Calculated properties

Formula, Symmetry, Theory, Bulk modulus [GPa]
thulium stannate (Tm2Sn2O7), #227, DFT-r2SCAN, 194